Computed values

Hg2AlBi5 in Cm was studied in r2SCAN, where its volume equals 30 Å³ per atom.